Computed values

According to PBEsol on r²SCAN geometries, osmium impurity atoms dissolved in TiRu (space group Pm-3m, No. 221) (element-rich limits at μ_i = μ_i(pure element) or where a vacancy formation energy reaches zero, other compounds neglected) (remark: the same calculation in r2SCAN missed its lab check) has an activation energy for Ru-vacancy-mediated diffusion at equilibrium under Ru-rich conditions, referenced to the most stable site of 7.73 eV and a Q (V_Ru mechanism, equilibrium, Ti-rich, from the most stable site) of 6.22 eV.

At the r²SCAN level, cobalt impurity atoms dissolved in Al3Ru2 (space group I4/mmm, No. 139) (element-rich limits at μ_i = μ_i(pure element) or where a vacancy formation energy reaches zero, other compounds neglected) (remark: this method missed its lab check; this route is in doubt) shows an activation energy for Ru-vacancy-mediated diffusion at equilibrium under Ru-rich conditions, referenced to the most stable site of 6.03 eV, a Q (V_Al mechanism, equilibrium, Ru-rich, from the most stable site) of 2.91 eV, a Q (V_Ru mechanism, equilibrium, Al-rich, from the most stable site) of 3.82 eV and an activation energy for Al-vacancy-mediated diffusion at equilibrium under Al-rich conditions, referenced to the most stable site of 7.09 eV.